DFT results

When ordered Ta0.5Nb0.5As (Imm2, No. 44) is calculated with vdW-DF2, the bulk modulus is 135 GPa.
When MgCuSSe (R3m, No. 160) is calculated with SevenNet-0 (machine-learned potential), the bulk modulus is 52 GPa.
We ran DFT-PBEsol on Ba2NiPtO6 (P3m1, No. 156) and found that its bulk modulus is 72 GPa.
When ScZr4TiGe4 (P4/m, No. 83) is calculated with PET-OMat-S (machine-learned potential), the bulk modulus is 115 GPa.
We ran DFT-PBEsol on TaPt3 (Pm-3m, No. 221) and found that its bulk modulus is 292 GPa.
We ran DFT-HSE06 on Mo3Mg (Pm-3n, No. 223) (on the lattice of Mo3Zn) and found that its bulk modulus is 252 GPa.
We ran DFT-r2SCAN on dicobalt phosphide (Fm-3m, No. 225) and found that its bulk modulus is 244 GPa.
We ran MACE-MPA-0 (machine-learned potential) on V3PtN (Pm-3m, No. 221) and found that its bulk modulus is 246 GPa.
We ran MACE-MPA-0 (machine-learned potential) on L12 Au3Cu and found that its bulk modulus is 134 GPa.
When CrAgNi2 (F222, No. 22) is calculated with MACE-MPA-0 (machine-learned potential), the bulk modulus is 127 GPa.
When Ga2Si2S7 (C2/m, No. 12) is calculated with DFT-PBEsol, the bulk modulus is 54 GPa.
We ran DFT-HSE06 on BaRu3Cu2 (P6/mmm, No. 191) and found that its bulk modulus is 138 GPa.
We ran SevenNet-0 (machine-learned potential) on AgTeO3 (P21/m, No. 11) and found that its bulk modulus is 54 GPa.
We ran DFT-r2SCAN on ordered Al0.5In0.5N (P3m1, No. 156) and found that its bulk modulus is 169 GPa.
We ran DFT-r2SCAN on IrRu4Ni3 (P2/m, No. 10) and found that its bulk modulus is 294 GPa.
When V4AlSn (I422, No. 97) is calculated with DFT-r2SCAN, the bulk modulus is 139 GPa.